Calculated properties

Q: What does r²SCAN give for AlCdF6Rb (Imma, no. 74)?
A: The mean Bader basin volume (Rb) is 27.3 Å³, the mean Bader basin volume (Cd) is 14.3 Å³, the mean Bader basin volume (Al) is 3.0 Å³ and the mean Bader basin volume (F) is 14.7 Å³.

Task: estimate the r2SCAN+rVV10 result for P2Sr3 (I-42d, no. 122).
Answer: mean Bader basin volume (Sr) 21.5 Å³ and mean Bader basin volume (P) 42.8 Å³

Q: What does r2SCAN+rVV10 give for ordered Ba0.5Sr0.5Sb2 (Pm, no. 6)?
A: The mean Bader basin volume (Ba) is 28.3 Å³, the mean Bader basin volume (Sr) is 20.4 Å³ and the mean Bader basin volume (Sb) is 38.2 Å³.

Q: What does r²SCAN give for MnNiSi (P2_1/m, no. 11)?
A: The mean Bader basin volume (Mn) is 10.8 Å³, the mean Bader basin volume (Ni) is 12.3 Å³ and the mean Bader basin volume (Si) is 13.1 Å³.

Task: estimate the r²SCAN result for LiO5Pa2 (C2/c, no. 15).
Answer: mean Bader basin volume (Li) 2.8 Å³, mean Bader basin volume (Pa) 15.4 Å³ and mean Bader basin volume (O) 12.4 Å³

Q: What does r²SCAN give for AuPdTi2 (P4/mmm, no. 123)?
A: The mean Bader basin volume (Ti) is 10.9 Å³, the mean Bader basin volume (Pd) is 20.5 Å³ and the mean Bader basin volume (Au) is 22.2 Å³.

Q: What does r2SCAN+rVV10 give for CaCl8Mg2Sn (P2/m, no. 10)?
A: The mean Bader basin volume (Ca) is 13.0 Å³, the mean Bader basin volume (Mg) is 5.7 Å³, the mean Bader basin volume (Sn) is 21.5 Å³ and the mean Bader basin volume (Cl) is 31.5 Å³.

Q: What does r2SCAN+U+rVV10 give for Br2CoFRb (P2_1/m, no. 11)?
A: The mean Bader basin volume (Rb) is 27.0 Å³, the mean Bader basin volume (Co) is 11.4 Å³, the mean Bader basin volume (Br) is 34.0 Å³ and the mean Bader basin volume (F) is 16.1 Å³.